First-principles data

crystal & case & method & remark & result \\
\hline
H-terminated Ge(100)-(2×1) (one H per dimer atom) & C atom (in CH3; bonded to 3 H, and to Ge of the surface) of the adsorbed product of the step Ge-H* + AlMe2(OiPr) → Ge-Me* + AlHMe(OiPr), areal coverage of 0.78 per square nanometer & PBEsol ΔSCF on r2SCAN+rVV10 geometries & the product may have lower forms & C 1s BE (vs. E$_{vac}$ of the adsorbate-free surface, one-point calibration to experiment) 288.67 eV \\
AlN(0001) slab with three F adatoms per four first-layer Al atoms & C atom (bonded to O and 2 C; one of 2 alike) of intact adsorbed acetylacetone (enol), areal coverage of 1.00 per square nanometer & PBEsol ΔSCF on r2SCAN+rVV10 geometries & its lab check passed, but had no case like this; the slab has an unscreened polarization field; the slab's own field lowers the top's lines by roughly 0.55 eV against the substrate's; a bond of the surface opens; less sure, as electrons probably drifted into a level that the hole pulls down & C 1s BE (vs. E$_{vac}$ of the adsorbate-free surface, one-point calibration to experiment) 293.59 eV \\
amorphous SiO$_2$ with a surface Si-CH$_3$ density of 4.1 nm⁻² & C atom (in C12H28HfO4; bonded to 3 H and C; one of 8 alike) of reacted Hf(OiPr)4 (split into C9H21HfO3 (on O) and C3H7O (on Si)), areal coverage of 0.34 per square nanometer & PBEsol ΔSCF on r2SCAN+rVV10 geometries & its lab check passed, but had no case like this; one small patch, and a learned potential made the glass; other products may be lower & C 1s BE (vs. E$_{vac}$ of the adsorbate-free surface, one-point calibration to experiment) 289.93 eV \\
bare β-Ga2O3(010) & C atom (bonded to 3 H and Si; one of 3 alike) of intact adsorbed SiMe3(NMe2), coverage 0.73 per nm² & r2SCAN ΔSCF on r2SCAN+rVV10 geometries & its lab check passed, but had no case like this; the surface is metastable, as it has a lower form & C 1s BE (vs. E$_{vac}$ of the adsorbate-free surface, one-point calibration to experiment) 290.10 eV \\
hydroxylated m-HfO$_2$($\bar{1}$11) with terminal and bridging OH coverages of 2.3 and 2.3 nm⁻² & C atom (in C12H30N4W; bonded to 3 H and N; C-N 1.47 Å; one of 3 alike) of reacted W(NtBu)2(NMe2)2 (turned into C12H31N4OW (with OH from the slab, on Hf and O)), areal coverage of 0.57 per square nanometer & r2SCAN ΔSCF on r2SCAN+rVV10 geometries & its lab check passed, but had no case like this; other products may be lower & C 1s BE (vs. E$_{vac}$ of the adsorbate-free surface, one-point calibration to experiment) 290.16 eV \\
clean m-ZrO$_2$($\bar{1}$11) & C atom (bonded to 3 H and O) of intact adsorbed SiMe3(OMe), areal coverage of 0.75 per square nanometer & PBEsol ΔSCF on r2SCAN+rVV10 geometries & its lab check passed, but had no case like this; at best metastable, as a reacted form is lower & C 1s BE (vs. E$_{vac}$ of the adsorbate-free surface, one-point calibration to experiment) 291.79 eV \\
bare Cu(111) & C atom (bonded to 2 H, C and P) of intact adsorbed BuPO3H2, coverage 0.67 per nm² & PBEsol ΔSCF on r2SCAN+rVV10 geometries & its lab check passed, but had no case like this & C 1s core-level binding energy (CLBE, Fermi-level reference, aligned to one measured peak) 285.05 eV \\
pristine surface of amorphous Al$_2$O$_3$ & C atom (bonded to 3 H and Al, and to Al of the surface) of intact adsorbed AlMe3, areal coverage of 0.90 per square nanometer & PBEsol ΔSCF on r2SCAN+rVV10 geometries & its lab check passed, but had no case like this; one small patch, and a learned potential made the glass; at best metastable, as a reacted form is lower & C 1s BE (vs. E$_{vac}$ of the adsorbate-free surface, one-point calibration to experiment) 289.96 eV \\